Calculations on a (02-21) slab of K<sub>3</sub>NaSn<sub>4</sub>O<sub>6</sub> (#146) with DFT-r2SCAN yield a surface energy per unit area of 0.47 J m-2. With DFT-r2SCAN, we obtain for a (31-2) slab of SrLa<sub>8</sub>Zr<sub>7</sub>N<sub>16</sub> (#1) a surface energy per unit area of 0.90 J m-2. Calculations on the (116) surface of Cd2GeSiAs4 (I-4) with r2SCAN+rVV10 yield a surface energy per unit area of 0.82 J m-2. With r2SCAN+rVV10, we obtain for a (0001) slab of GdO (#156) a surface energy per unit area of 0.55 J m-2. With DFT-r2SCAN, we obtain for the (101) surface of HfZrFe4Si2 (P4/mmm) (no spin) (remark: may be polar) a surface energy per unit area of 3.13 J m-2. Calculations on a (101) slab of Ge<sub>3</sub>Te<sub>2</sub>O<sub>12</sub> (#14) with DFT-r2SCAN yield a surface energy per unit area of 1.17 J m-2. Calculations on a (221) slab of Fe<sub>3</sub>Si (#221) with DFT-r2SCAN yield a surface energy per unit area of 2.27 J m-2. With DFT-r2SCAN, we obtain for a (010) slab of Mg<sub>5</sub>Zn<sub>2</sub>O<sub>7</sub> (#12) a surface energy per unit area of 1.02 J m-2. Calculations on a (1-10) slab of SiC<sub>2</sub>H<sub>4</sub>F<sub>4</sub> (#2) with r2SCAN+rVV10 yield a surface energy per unit area of 0.06 J m-2. With DFT-r2SCAN, we obtain for the (100) surface of Li2Pb3Cl8 (C2/m) a surface energy per unit area of 0.07 J m-2. With DFT-r2SCAN, we obtain for a (101) slab of NiGaSn (#129) (nonmagnetic calculation) a surface energy per unit area of 0.80 J m-2. With DFT-r2SCAN, we obtain for a (110) slab of Na<sub>2</sub>TeO<sub>4</sub> (#60) a surface energy per unit area of 0.50 J m-2. With DFT-r2SCAN, we obtain for a (120) slab of Si<sub>16</sub>C<sub>15</sub>O (#6) (remark: may be polar) a surface energy per unit area of 2.12 J m-2. With r2SCAN+rVV10, we obtain for the (0001) surface of KB3C2N2 (P-6) a surface energy per unit area of 0.28 J m-2. Calculations on the (11-20) surface of Bi2(CN2)3 (R-3c) with DFT-r2SCAN yield a surface energy per unit area of 0.25 J m-2. With r2SCAN+rVV10, we obtain for a (110) slab of AlSi<sub>2</sub>C<sub>2</sub>N (#36) a surface energy per unit area of 2.68 J m-2. With DFT-r2SCAN, we obtain for a (101) slab of TlIn<sub>18</sub>Sb<sub>5</sub>S<sub>36</sub> (#6) a surface energy per unit area of 0.15 J m-2. With DFT-r2SCAN, we obtain for the (120) surface of Sc2ZrGe3 (Pnma) a surface energy per unit area of 1.17 J m-2. With r2SCAN+rVV10, we obtain for a (10-2) slab of CaBeI<sub>4</sub> (#14) a surface energy per unit area of 0.20 J m-2. With DFT-r2SCAN, we obtain for a (111) slab of Cu<sub>3</sub>Al (#139) a surface energy per unit area of 1.69 J m-2. Calculations on the (001) surface of HfZr2CN2 (Immm) with DFT-r2SCAN yield a surface energy per unit area of 1.70 J m-2. Calculations on a (0001) slab of KLa<sub>2</sub>SbTe<sub>2</sub> (#164) with r2SCAN+rVV10 yield a surface energy per unit area of 0.47 J m-2. With DFT-r2SCAN, we obtain for a (01-12) slab of LiZnCl<sub>3</sub> (#148) a surface energy per unit area of 0.15 J m-2. With r2SCAN+rVV10, we obtain for a (12-31) slab of Pr<sub>3</sub>RhTe<sub>4</sub> (#145) a surface energy per unit area of 0.83 J m-2.